crystal & space group & case & functional & remark & result \\
\hline
β-silicon nitride & P6$_3$/m & aluminum on the silicon site, N↑ − N↓ equivalent to 1 μB at q = 0 and 0 μB at q = -1 & HSE06 hybrid DFT & such energies were too low in their lab check & vertical PL energy, conduction band electron captured by the defect at q = 0 4.30 eV; vertical photoionisation energy for hole release from charge state 0 1.46 eV \\
interstitial H near the interface of Al2O3 on As-terminated In0.5Ga0.5As(001) & - & 0.3 Å into the amorphous Al2O3 from interface 2, the lower As-terminated (001) face of In0.5Ga0.5As against Al2O3, bonded to 1 O at charge +1, bonded to 2 Al at charge -1 & HSE06 hybrid DFT & one site in one model; a metastable level; includes a wider rearrangement of the stack; the H stays a proton, with its electrons on the stack's own atoms; its depth differs with its charge; this method missed its lab check & 0/-1 CTL relative to the In$_{0.5}$Ga$_{0.5}$As VBM 0.29 eV; E$_C$ − E$_t$ (0/-1, In$_{0.5}$Ga$_{0.5}$As) 0.23 eV; 0/-1 trap level above the valence band edge of amorphous Al$_2$O$_3$ 3.88 eV; thermodynamic transition level (0/-1), energy below the conduction band minimum of amorphous Al$_2$O$_3$ 1.56 eV \\
the aqueous oxidation of the Si-Si bond of Si(OH)3-SiH3 (a cluster model of silicon) by HO2⁻ & - & 3 further explicit waters, etchant at 1 mol/L, multistep oxidation & ωB97M-V/SMD//B3LYP-D4 & this method missed its lab check; the change with temperature is unreliable & maximum Gibbs energy rise from the reactants or any minimum to a later transition state at 80 °C 32.0 kJ/mol; base-10 logarithm of the per-bond Eyring rate in s⁻¹ at 80 °C and an etchant concentration of 1 mol L⁻¹ 8.1 \\
wurtzite AlN & P63mc & C on Al's site, neutral, 1 unpaired electron, C relaxed off the site, 1e20 defects/cm³ & HSE06 (partly with r²SCAN force constants) + T-matrix and Boltzmann transport & the same calculation in r2SCAN missed its lab check; leaves out scattering by the defect's spin or reorientation & average inverse relaxation time for phonon-defect scattering at 2 THz (mass term only) 0.034 ns⁻¹; average inverse relaxation time for phonon-defect scattering at 3 THz (mass term only) 0.17 ns⁻¹; average inverse relaxation time for phonon-defect scattering at 4 THz (mass term only) 0.52 ns⁻¹; average inverse relaxation time for phonon-defect scattering at 6 THz (mass term only) 2.7 ns⁻¹; average inverse relaxation time for phonon-defect scattering at 8 THz (mass term only) 16 ns⁻¹; average inverse relaxation time for phonon-defect scattering at 12 THz (mass term only) 57 ns⁻¹ \\
alpha-quartz silica & P3$_2$21 & carbon on the oxygen site, charge 0, spin 1, about C1 symmetry, nucleus: O with 2 Si at 1.61 Å, 3.3 Å from the atom with the most spin & HSE06 hybrid DFT & - & isotropic hyperfine interaction with the oxygen-17 nucleus -2.72 MHz; electron–nuclear dipolar coupling constant T for ¹⁷O (A∥ = A$_{iso}$ + 2T) -0.79 MHz; C$_Q$(¹⁷O) -5.44 MHz; electric field gradient asymmetry parameter 0.21; integrated spin magnetization in the atom's Voronoi volume 0.012 electrons; atomic s spin population ρ$_s$ (PAW sphere) 0.001 electrons \\
gas-phase electron-impact dissociative ionization CClBrI$_2$ + e⁻ → Cl⁺ + CBrI$_2$ + 2e⁻ & - & - & B2GP-PLYP-D3(BJ)//ωB97X-D3(BJ) & this method's mean absolute error is over its lab check's limit & thermochemical threshold at 0 K 15.68 eV \\
Al$_6$Re & Cmcm & single-crystalline, (001) top surface, in-plane current with I ⟂ [110], specularity parameter p = 0 at all surfaces & r²SCAN + a Boltzmann size-effect model & not checked against measurements; its bulk resistivity comes from a calculation that missed its lab check & resistivity at 295 K for a film thickness of 5 nm 109 μΩ·cm; resistivity at 295 K for a film thickness of 10 nm 82.6 μΩ·cm; resistivity at 295 K for a film thickness of 20 nm 69.9 μΩ·cm \\
gaseous B(SiH3)2 & - & name: bis(silyl)boron & ωB97M-V without VV10//ωB97X-D3(BJ) & not checked against measurements & mean electronic polarisability at zero frequency 11.7 Å³ \\